DFT results

transition-state theory on r²SCAN+rVV10 (no better than guessing on published processes) predicts that the initial uptake of bis(ethylcyclopentadienyl)ruthenium after the inhibitor pivalic acid (100 Pa; a full layer wherever it stays) on clean TiN(100) versus NH2/NH-terminated amorphous Si3N4 (4.3 and 4.3 nm⁻², respectively) (precursor pressure of 10 Pa) (remark: this method missed its lab check on sticking probabilities; first steps on ideal surfaces, not a film's selectivity; one patch of a glass that a learned potential made; the limits are for a further step that takes 1 s or no time; the slab has a lower form; this approach missed its lab check on selectivity; uptake on Si3N4 may be too low; uptake on TiN(100) may be too low) has a lower limit of log10 of the uptake rate on TiN(100) over that on Si3N4 (150 °C) of 75.9, a lower limit of log10 of the uptake rate on TiN(100) over that on Si3N4 (250 °C) of 61.5, a lower limit of log10 of the uptake rate on TiN(100) over that on Si3N4 (350 °C) of 51.7, a upper limit of log10 of the uptake rate on TiN(100) over that on Si3N4 (150 °C) of 80.7, a upper limit of log10 of the uptake rate on TiN(100) over that on Si3N4 (250 °C) of 65.4 and a upper limit of log10 of the uptake rate on TiN(100) over that on Si3N4 (350 °C) of 55.0.